formula & system & method & remark & d(Si–H) between the attacked and leaving atoms [Å] & r(Si_attacked–H_mol) for the molecule's attacking atom [Å] & H–H separation between the attacking and transferring atoms of the molecule [Å] & H–H distance between the leaving and transferred atoms [Å] \\
\hline
Si$_{52}$N$_{56}$H$_{16}$ supercell representing Si-rich amorphous SiN:H with 13 at% H & reaction Si-H + H2 → Si-H + H2 of one molecule with one Si-H bond, at one 1.48 Å bond picked for a low product, with the attacked Si bonded to 2 H and 2 N, and the leaving H to 1 Si, with the molecule beside it, before it reacts & r2SCAN+rVV10 & the glass is a bond-switching model & 1.48 & 3.33 & 0.75 & 2.22 \\